crystal  symmetry  functional  remark  formation energy from the elements [eV per atom]  expt.
Ca5SSe4  Immm  LDA  doubtful: it includes the strain energy of another functional's geometry  -2.14  -
intermetallic WRuIr2  Cmcm  HSE06  -  -0.43  -
intermetallic PtPd2Li  P4/mmm  r²SCAN  -  -0.33  -
Ga2Ge2TeS  P2/m  rVV10  -  -0.33  -
Rb2KIrBr6  Fm-3m  MS-PBEl  -  -1.16  -
intermetallic Ca2AuCu  P4/mmm  MACE-MPA-0 (machine-learned potential)  -  -0.44  -
intermetallic CdRhNiIn  F-43m  MS-B86bl  -  -0.13  -
Sn6SiGe5  Cm  SCAN+rVV10  doubtful: it includes the strain energy of another functional's geometry  0.06  -
intermetallic Re2CoSn3  Cmmm  LDA  -  0.20  -
Hg3STe2  Imm2  PBEsol+D3(BJ)  -  -0.11  -
Pd2B (palladium boride)  C2/m  PET-OMat-S (machine-learned potential)  -  -0.18  -
B3 CaO  -  LDA  -  -3.11  CaO (cubic, Fm-3m): formation enthalpy = -635.1 kJ/mol (298 K)
intermetallic Ca2RhPt3  R-3m  r²SCAN  -  -0.92  -
intermetallic CoAg5  Cmmm  LDA  not the ground state; doubtful: it includes the strain energy of another functional's geometry  0.30  -
HfZrCN  Pmm2  PET-OMat-S (machine-learned potential)  -  -1.30  -
pyrite-type GeO2  -  GGA-PBEsol  -  -1.54  GeO2 (phase not stated): formation enthalpy = -554.8 kJ/mol (298 K)